r²SCAN ΔSCF on r²SCAN+rVV10 geometries run on pristine NiAl (110) facet, surface Ni atom (bonded to 6 Al and 4 Ni, and to P of the adsorbate; 0.1 Å above the adsorbate-free surface's top heavy atom) beside intact adsorbed PCl3, coverage = 1.08/nm2 (remark: its lab check passed, but had no case like this; at best metastable, as a reacted form is lower) finished: Ni 2p3/2 binding energy (referenced to the Fermi level, calibrated to one measured line) = 853.36 eV, E_B(Ni 2p3/2) − E_B(substrate Ni 2p3/2) = 0.48 eV, Ni 2p3/2 BE shift from the substrate line (initial-state part only) = 0.58 eV, final-state contribution to the Ni 2p3/2 core-level shift relative to the substrate peak = -0.10 eV
r²SCAN ΔSCF on r²SCAN+rVV10 geometries run on clean NiSi(010) surface (indexed in Pnma with b as the shortest axis), surface Ni atom (bonded to 4 Si, and to Cl of the adsorbate; 0.1 Å above the adsorbate-free surface's top heavy atom) beside intact adsorbed Si2Cl6, coverage = 0.89/nm2 (remark: its lab check passed, but had no case like this; the thin slab distorts; the surface is metastable, as it has a lower form; its calibration, in a metal, may not carry over; at best metastable, as a reacted form is lower) finished: Ni 2p3/2 binding energy (referenced to the Fermi level, calibrated to one measured line) = 852.87 eV